[PBE+D3(BJ)] orthorhombic ordered Sn0.5Si0.5O2 (space group Cmmm) (remark: doubtful: it includes the strain energy of another functional's geometry): formation enthalpy = -2.14 eV atom⁻¹
[MACE-MPA-0 (machine-learned potential)] TlIn (space group Imma): formation enthalpy = 0.01 eV atom⁻¹
[PBE] triclinic ordered Sr0.5Ca0.5MgO4 (space group P-1) (remark: doubtful: it includes the strain energy of another functional's geometry): formation enthalpy = -1.74 eV atom⁻¹
[MACE-MPA-0 (machine-learned potential)] Y2Re4SiGeC2 (space group Amm2): formation enthalpy = -0.42 eV atom⁻¹
[PBEsol] monoclinic ordered ZnS0.5Se0.5 (space group Cm): formation enthalpy = -0.74 eV atom⁻¹
[PET-OMAD-S (machine-learned potential)] monoclinic PtCu2 (space group P2_1/m): formation enthalpy = -0.12 eV atom⁻¹
[LDA] Fe2CoNi (space group P4/mmm) (remark: doubtful: it includes the strain energy of another functional's geometry): formation enthalpy = 0.03 eV atom⁻¹
[r2SCAN] cubic Pt3Cd (space group Pm-3m): formation enthalpy = -0.22 eV atom⁻¹
[PBEsol] Ni2Cu3Al5 (space group Cm): formation enthalpy = -0.39 eV atom⁻¹
[LDA] BiSc3Se2Te2S2, atomically thin sheet (remark: doubtful: it includes the strain energy of another functional's geometry): formation enthalpy = -1.26 eV atom⁻¹
[PBE+D3(BJ)] monoclinic ordered In0.5Ga0.5Se (space group Cm), atomically thin sheet, 1 layer thick: formation enthalpy = -0.43 eV atom⁻¹
[r2SCAN] Cd2Hg3Se2Te3 (space group Cm): formation enthalpy = -0.38 eV atom⁻¹
[WC] rutile nickel fluoride (space group P4_2/mnm) (remark: doubtful): formation enthalpy = -1.51 eV atom⁻¹ [measured: formation enthalpy = -652 kJ/mol (rutile)]
[PBE] monoclinic Cu5Al (space group P2/m): formation enthalpy = -0.09 eV atom⁻¹
[PBEsol] cubic IrAl3 (space group Pm-3m): formation enthalpy = -0.48 eV atom⁻¹
[LDA] rhombohedral ordered YSc0.5Al0.5N2 (space group R3m) (remark: doubtful: it includes the strain energy of another functional's geometry): formation enthalpy = -1.85 eV atom⁻¹
[PET-OMat-S (machine-learned potential)] monoclinic PtNiGeSi (space group P2_1/m): formation enthalpy = -0.47 eV atom⁻¹
[PBEsol] rutile titanium dioxide: formation enthalpy = -3.14 eV atom⁻¹ [measured: formation enthalpy = -945 kJ/mol (rutile, 298 K)]
[LDA] monoclinic Hf2VSe6 (space group C2/m) (remark: doubtful: it includes the strain energy of another functional's geometry): formation enthalpy = -1.06 eV atom⁻¹
[PET-OMat-S+D3(BJ) (machine-learned potential)] BiSbSeTe2 (space group Pm): formation enthalpy = -0.23 eV atom⁻¹
[MACE-MPA-0+D3(BJ) (machine-learned potential)] tetragonal BNbO4 (space group I4_1/amd): formation enthalpy = -2.69 eV atom⁻¹
[PBE+D3(BJ)] Ta2NiSe5 (space group Cmcm), sheet, 1 layer: formation enthalpy = -0.61 eV atom⁻¹
[PBE] orthorhombic Mo2WVS8 (space group Pmm2) (remark: doubtful: it includes the strain energy of another functional's geometry): formation enthalpy = -0.89 eV atom⁻¹
[LDA] cubic RbW2O6 (space group Fd-3m): formation enthalpy = -2.48 eV atom⁻¹
[r²SCAN+rVV10] orthorhombic ordered Sn0.5Ge0.5S (space group Pmc2_1) (remark: doubtful: it includes the strain energy of another functional's geometry): formation enthalpy = -0.44 eV atom⁻¹
[LDA] rhombohedral CoSnCl6 (space group R3) (remark: doubtful: it includes the strain energy of another functional's geometry): formation enthalpy = -0.99 eV atom⁻¹
[PBE] orthorhombic Mg6As2BiSb (space group Fmm2): formation enthalpy = -0.41 eV atom⁻¹
[PBE] orthorhombic In2TaVO8 (space group Amm2): formation enthalpy = -2.14 eV atom⁻¹
[PBE+D3] trigonal Ga2Al4AsPSb4 (space group P3m1) (remark: doubtful: it includes the strain energy of another functional's geometry): formation enthalpy = -0.22 eV atom⁻¹
[SevenNet-0+D3(BJ) (machine-learned potential)] monoclinic BiSbTe3 (space group Cm): formation enthalpy = -0.20 eV atom⁻¹
[PBEsol] monoclinic SnSi3CGe3 (space group Cm): formation enthalpy = 0.17 eV atom⁻¹
[LDA] HfZrSeS2O3, sheet: formation enthalpy = -1.98 eV atom⁻¹